Simulation summary

K2Fe(PO4)2 (P-3, trigonal) was studied in r²SCAN+U, where its mean K Bader volume equals 19.8 Å³, its mean Fe Bader volume equals 7.2 Å³, its mean P Bader volume equals 2.8 Å³ and its mean O Bader volume equals 15.9 Å³.

Hf2TaN4 (hafnium tantalum nitride) (Fd-3m, cubic) was studied in DFT-HSE06, where its computed energy band gap equals 0.00 eV.

Within r²SCAN+rVV10, C12H20N4O2 (P-1, triclinic) is found to have a ΔHf of -0.21 eV/atom.

intermetallic VCuGa2 (P4/mmm, tetragonal) was studied in DFT-r2SCAN (remark: metallic, and in good metals electrons carry most of the heat), where its Wiedemann–Franz estimate of κe at T = 300 K equals 83 W/m-K, its K/μ equals 1.58, its longitudinal wave speed cL equals 5.57 km s⁻¹, its sound velocity vT (shear mode) equals 3.27 km s⁻¹, its average sound velocity equals 3.62 km s⁻¹, its Debye temperature TD equals 453 K and its κ_min equals 1.2 W/m-K.

KTiI3 (potassium titanium iodide) (P1, triclinic) was studied in DFT-HSE06, where its size of the largest magnetic moment inside any titanium atomic sphere equals 1.71 μB.

Within DFT-r2SCAN, intermetallic Sc5BeAl4 (P4/mmm, tetragonal) is found to have an avg. Im ε_inter for λ from 800 to 2500 nm of 24.

Within DFT-r2SCAN, intermetallic Ce2Pd2In (P4/mbm, tetragonal) is found to have a Pd–Pd nearest-neighbor distance of 2.86 angstrom, a NN Ce–Pd separation of 2.90 angstrom and a NN Pd–In separation of 3.06 angstrom.

Within r²SCAN+rVV10, LiAgPbCl6 (P-31c) is found to have a centre of gravity of the occupied Cl 3p states with respect to the top of the valence band of -2.30 eV.

Within r²SCAN+rVV10, C18H22N2O10 (P-1, triclinic) is found to have an effective mass of holes at 2° to the a-axis of 1.5 m₀, a hole effective mass along a direction 15° from [01−1] of 5.6 m₀ and a hole effective mass along a direction 19° from [111] of 49 m₀.

Within DFT-r2SCAN, K3Li2TlF9 (P-3m1) is found to have a density of states at the Fermi level with spin-orbit coupling of 0.51 per eV per atom.

Within DFT-r2SCAN, SrCrTeO6 (P312, trigonal) is found to have an energy separation to the next valence band of the same spin of 0.00 eV.

Zr4SnSb7 (Pm) was studied in DFT-r2SCAN, where its g(EF) equals 0.27 per eV per atom.